DFT results

| formula | system | method | remark | result |
|---|---|---|---|---|
| amorphous In-Zn mixed oxide with a molar In-to-Zn ratio of 2:1 | O atom (bonded to 3 In at 2.11 to 2.24 Å), defect-free quenched configuration #4 | r²SCAN | such values missed their lab check; a learned potential made the glass | quadrupole coupling C_Q of ¹⁷O -3.83 MHz; field-gradient asymmetry η 0.33 |
| amorphous In2O3 | O atom (bonded to 4 In; 3.28 Å from the defect) at an O vacancy (charge +2; the missing O was bonded to 4 In; nearest metals In at 2.1 Å, In at 2.3 Å, In at 2.6 Å, In at 2.7 Å and In at 3.3 Å) | HSE06 on r2SCAN geometries | such values missed their lab check; a learned potential made the glass | quadrupole coupling C_Q of ¹⁷O 1.19 MHz |
| amorphous In-Ga mixed oxide with a molar In-to-Ga ratio of 1:5 | O atom (bonded to 3 Ga; 2.84 Å from the defect) at interstitial H (charge -1; as H on metal; nearest metals Ga at 1.5 Å, Ga at 2.7 Å, Ga at 2.9 Å, In at 3.2 Å and Ga at 3.3 Å) | r²SCAN | such values missed their lab check; a learned potential made the glass; usually not the lowest form at this charge; includes a lasting rearrangement of the glass | quadrupole coupling C_Q of ¹⁷O 5.11 MHz; field-gradient asymmetry η 0.35 |
| amorphous 4:1:1 indium-gallium-zinc oxide | O atom (bonded to 2 In, 1 Ga and 1 Zn; 2.77 Å from the defect) at an O vacancy with one H 4.2 Å away (charge -1; as H on metal; the missing O was bonded to 1 In and 2 Ga; the metals nearest to the vacant site are Zn at 1.7 Å, In at 1.8 Å, In at 2.3 Å, In at 2.4 Å and Ga at 3.5 Å) | HSE06 on r2SCAN geometries | such values missed their lab check; a learned potential made the glass; metals trap two of the electrons, and in HSE06 such forms are almost never as stable as charge +1 | quadrupole coupling C_Q of ¹⁷O 3.37 MHz |
| amorphous 2:1:1 indium-gallium-zinc oxide | O atom (neighbours In at 2.07 Å (which has 7 O), In at 2.11 Å (5 O), In at 2.11 Å (5 O); 2.39 Å from the defect) at an O vacancy holding one H (charge -1; as H on metal; the missing O was bonded to 1 In, 2 Ga and 1 Zn; nearest metals Ga at 1.6 Å, Ga at 1.6 Å, Zn at 2.1 Å, In at 2.1 Å and In at 3.7 Å) | r²SCAN | such values missed their lab check; a learned potential made the glass; it may ionize in a larger cell; metals trap two of the electrons, and in HSE06 such forms are almost never as stable as charge +1 | quadrupole coupling C_Q of ¹⁷O 5.45 MHz; field-gradient asymmetry η 0.30 |
| amorphous Ga-Zn mixed oxide with a molar Ga-to-Zn ratio of 5:1 | O atom (bonded to 2 Ga and 1 Zn at 1.82 to 2.04 Å), defect-free quenched configuration #7 | HSE06 on r2SCAN geometries | such values missed their lab check; a learned potential made the glass | quadrupole coupling C_Q of ¹⁷O 6.16 MHz |
| amorphous 10:1:1 indium-gallium-zinc oxide | O atom (bonded to 4 In; 3.43 Å from the defect) at interstitial H (charge -1; as a hydroxyl; nearest metals Zn at 2.5 Å, In at 2.6 Å, In at 2.8 Å, In at 2.9 Å and In at 3.3 Å) | r²SCAN | such values missed their lab check; a learned potential made the glass; it may ionize in a larger cell; metals trap two of the electrons, and in HSE06 such forms are almost never as stable as charge +1 | quadrupole coupling C_Q of ¹⁷O 2.03 MHz; field-gradient asymmetry η 0.52 |
| amorphous In-Ga-Zn oxide (In:Ga:Zn = 2:3:1) | O atom (bonded to 2 In, 1 Ga and 1 Zn at 1.98 to 2.15 Å), defect-free, quenched sample 7 | HSE06 on r2SCAN geometries | such values missed their lab check; a learned potential made the glass | quadrupole coupling C_Q of ¹⁷O -1.87 MHz |
| amorphous In-Ga oxide (In:Ga = 1:1) | O atom (bonded to 1 In and 2 Ga at 1.83 to 2.10 Å), defect-free, quenched sample 7 | r²SCAN | such values missed their lab check; a learned potential made the glass | quadrupole coupling C_Q of ¹⁷O 5.11 MHz; field-gradient asymmetry η 0.38 |
| amorphous 1:1:4 indium-gallium-zinc oxide | O atom (bonded to 1 Ga and 2 Zn at 1.84 to 2.00 Å), defect-free quenched configuration #6 | HSE06 on r2SCAN geometries | such values missed their lab check; a learned potential made the glass | quadrupole coupling C_Q of ¹⁷O 5.17 MHz |
| amorphous 5:1:3 indium-gallium-zinc oxide | O atom (bonded to 1 In, 1 Ga and 1 Zn; 1.68 Å from the defect) at interstitial H (charge +1; as a hydroxyl; nearest metals Zn at 2.4 Å, Ga at 2.4 Å, In at 2.4 Å, In at 2.5 Å and Zn at 2.6 Å) | r²SCAN | such values missed their lab check; a learned potential made the glass | quadrupole coupling C_Q of ¹⁷O 3.18 MHz; field-gradient asymmetry η 0.59 |
| am-Ga2O3 | O atom (bonded to 3 Ga; 3.61 Å from the defect) (the lower in coupling of 2 such) at interstitial H (charge -1; as a hydroxyl; nearest metals Ga at 2.4 Å, Ga at 2.6 Å, Ga at 3.0 Å, Ga at 3.4 Å and Ga at 3.4 Å) | LAK on r2SCAN geometries | such values missed their lab check; a learned potential made the glass; metals trap two of the electrons; includes a lasting rearrangement of the glass | quadrupole coupling C_Q of ¹⁷O 5.16 MHz |
| amorphous In-Zn mixed oxide with a molar In-to-Zn ratio of 1:1 | O atom (bonded to 3 In and 1 Zn; 3.78 Å from the defect) at interstitial H (charge +1; as a hydroxyl; nearest metals Zn at 2.5 Å, Zn at 2.5 Å, In at 2.7 Å, In at 3.0 Å and In at 3.0 Å) | r²SCAN | such values missed their lab check; a learned potential made the glass | quadrupole coupling C_Q of ¹⁷O 3.80 MHz; field-gradient asymmetry η 0.50 |
| amorphous In-Ga mixed oxide with a molar In-to-Ga ratio of 2:1 | O atom (bonded to 3 In; 3.32 Å from the defect) at an O vacancy (charge 0; the missing O was bonded to 1 In and 2 Ga; nearest metals In at 1.5 Å, Ga at 1.9 Å, In at 3.2 Å, Ga at 3.2 Å and Ga at 3.4 Å) | r²SCAN | such values missed their lab check; a learned potential made the glass; includes a lasting rearrangement of the glass | quadrupole coupling C_Q of ¹⁷O 5.28 MHz; field-gradient asymmetry η 0.34 |
| amorphous Ga-Zn mixed oxide with a molar Ga-to-Zn ratio of 1:1 | O atom (bonded to 1 Ga and 2 Zn; 3.66 Å from the defect) at an O vacancy (charge 0; the missing O was bonded to 3 Ga; nearest metals Ga at 1.5 Å, Ga at 1.9 Å, Ga at 2.1 Å, Zn at 3.2 Å and Zn at 3.6 Å) | HSE06 on r2SCAN geometries | such values missed their lab check; a learned potential made the glass; includes a lasting rearrangement of the glass | quadrupole coupling C_Q of ¹⁷O 4.91 MHz |
| amorphous Ga-Zn oxide (Ga:Zn = 2:1) | O atom (bonded to 2 Ga and 2 Zn; 2.95 Å from the defect) at an O vacancy holding one H (charge -1; as H on metal; the missing O was bonded to 3 Ga; nearest metals Ga at 1.2 Å, Ga at 1.8 Å, Ga at 2.8 Å, Ga at 2.9 Å and Zn at 3.5 Å) | r²SCAN | such values missed their lab check; a learned potential made the glass; metals trap two of the electrons | quadrupole coupling C_Q of ¹⁷O 1.69 MHz; field-gradient asymmetry η 0.73 |